{"compound": "reaction MoCp(CO)2(NO)* → Mo(CO)2(NO)* + (Cp)* on Mo(110) precovered with 9.1 NH per nm²", "system": "cell cross-section 1.75 nm^2", "method": "rev-vdW-DF2", "remark": "the layer has a lower arrangement that the search missed; the layer rearranges into a higher form than its reference, and a lower one may exist; a lower path may have been missed; DFT didn't follow the whole path", "Mo-C distance in the transition state (breaking bond) [Å]": 3.66, "magnitude of the transition state's imaginary frequency (rigid slab) [cm-1]": 81, "net Bader charge on the adsorbate in the transition state [e]": -2.00, "zero-point correction to the forward barrier [eV]": -0.12}
{"compound": "cation-codoped polar orthorhombic HfO2 containing Mg (6.25% of cation sites) and Ta (12.5% of cation sites)", "system": "stress-free cell, one SQS of composition Hf26Ta4Mg2O64, uniform +P to -P reversal, polar ↔ spacer layers", "method": "r²SCAN", "remark": "not checked against measurements", "switching barrier [meV per formula unit]": 37.8, "energy of the reversed state relative to the start, with the dopants left in place [meV per formula unit]": 1.5, "spontaneous polarization (half the charge switched along c) [μC/cm²]": 50.5}
{"compound": "gas-phase reaction MoCp2 + Si(OH)(NH2)3 → MoH(OSi(NH2)3)Cp2", "system": "second reactant: a molecular model of a silanol on nitride; surface modeled: silicon nitride", "method": "r2SCAN-D4//ωB97X-D3(BJ)", "remark": "not checked against measurements", "reaction enthalpy at 298 K [kJ/mol]": -109.1}
{"compound": "orthorhombic nickel monosilicide", "space_group": "Pnma, No. 62", "system": "F-O pair (F off-centre on a vacant Si site and O off-centre on a vacant Ni site), structure type: MnP, supercell size: 96 sites", "method": "r²SCAN", "remark": "the two sharing one site, which wasn't tried, may be lower", "F-O distance (in the most stable configuration found) [Å]": 2.47}
{"compound": "hydroxylated monoclinic ZrO2(-111), with 4.5 bridging OH per nm²", "system": "surface Zr atom (bonded to 6 O, and to O of the adsorbate; 1.6 Å below the adsorbate-free surface's top heavy atom) beside adsorbed atomic O, coverage 0.75 per nm²", "method": "r2SCAN ΔSCF on r2SCAN+rVV10 geometries", "remark": "its lab check passed, but had no case like this; its calibration, in a metal, may not carry over; a bond of the surface opens; less sure for a transition metal in a compound", "core-level Zr 3d5/2 binding energy (from the vacuum level of the adsorbate-free surface, calibrated to one measured line) [eV]": 186.04}
{"compound": "NiAl", "space_group": "Pm-3m", "system": "Sn migration by the vacancy mechanism, starting from Sn on Ni's site and a vacancy of Ni, whose lowest pair has Sn moved to Al's site", "method": "r²SCAN", "Bader charge of Sn (in the lowest state) [e]": -0.22, "magnetic moment of Sn (in the lowest state) [μB]": 0, "relaxation volume (in the lowest state) [Å³]": 10.6, "shortest Sn-Ni distance (in the lowest state) [Å]": 2.51, "shortest Sn-Al distance (in the lowest state) [Å]": 2.78}
{"compound": "α-cristobalite SiO2(101) with a single-silanol density of 4.9 nm⁻²", "system": "reaction O-TaCl2(OH)2* + H2O → O-TaCl(OH)3* + HCl (co-reactant's ligand exchange; following O-H* + TaCl5 → O-TaCl4* + HCl and then O-TaCl4* + H2O → O-TaCl3(OH)* + HCl and then O-TaCl3(OH)* + H2O → O-TaCl2(OH)2* + HCl; the grafted Ta is bonded to one O and one OH of the surface), slab area 1.63 nm² per cell", "method": "r2SCAN+rVV10", "remark": "the saddle may be that of another motion", "H-Cl distance at the transition state (a bond that the reaction forms) [Å]": 1.37, "Ta-O distance at the transition state (a bond that the reaction forms) [Å]": 1.97, "O-H distance at the transition state (a bond that the reaction breaks) [Å]": 1.52, "Ta-Cl distance at the transition state (a bond that the reaction breaks) [Å]": 4.25}
{"compound": "h-boron nitride", "space_group": "P63/mmc, No. 194", "system": "defect pair of C substituting for B and Al substituting for B, at the measured lattice, charge +1, atom: Al with 4 N at 1.74 to 2.04 Å, part of the defect", "method": "r²SCAN", "Bader charge of Al (ground state) [e]": 2.41}
{"compound": "OC(O)CHCO* → CHC(O)O* + CO* on Rh(100)", "method": "optB88-vdW//rev-vdW-DF2", "remark": "not checked against measurements", "reaction energy (each species adsorbed separately) [eV]": -0.42}
{"compound": "Zn-alloyed rock-salt CaO containing 8 Zn in place of Ca per 16 formula units", "system": "constant-strain, single-domain values at 0 K for one stress-free quasirandom P1 structure, pseudocubic axes ordered a ≤ b ≤ c", "method": "LDA", "remark": "the same calculation in r2SCAN+rVV10 missed its lab check", "lowest principal static permittivity": 19.2, "middle principal static permittivity": 20.2, "highest principal static permittivity": 24.4}
{"compound": "short-circuited Mo(110)/ZrO2(001)/Mo(110) capacitor with a polar Pca2_1 film", "system": "8 cation planes thick, bcc Mo strained to fit the film, abrupt single-domain model, polarization counted from cubic fluorite, with 1/2 O added for each outermost cation at its top interface, polarized away from the top interface", "method": "LDA on r2SCAN+rVV10 geometries", "remark": "not checked against measurements", "shift of the top interface's electron barrier from the stoichiometric interface's [eV]": -0.14}
{"compound": "TS for gas-phase activation of HF by Ru(CO)3 via oxidative addition to form RuHF(CO)3", "system": "singlet pathway", "method": "ωB97X-D3(BJ)", "F-H distance (breaking bond) [Å]": 1.26, "F-H Mayer bond order (breaking bond)": 0.38, "Ru-F distance (forming bond) [Å]": 2.13, "Ru-F Mayer bond order (forming bond)": 0.32, "Ru-H distance (forming bond) [Å]": 1.65, "Ru-H Mayer bond order (forming bond)": 0.58}